Pd3Au/Pd(111) at −0.2% strain, 60 °C | RPBE energies in a Boltzmann average over cells with 0 to 3 CO | CO* coverage: 0.50 ML
Ru/Re(0001) at −2% strain, 100 °C | RPBE energies in a Boltzmann average over cells with 0 to 3 CO | CO* coverage: 0.26 ML
Pt/Ir(111) with an interlayer of Pd (150 °C) | RPBE energies in a Boltzmann average over cells with 0 to 3 CO | CO* coverage: 0.25 ML
Ag3Pd/Ag(111), 50 °C | RPBE energies in a Boltzmann average over cells with 0 to 3 CO | CO* coverage: 0.25 ML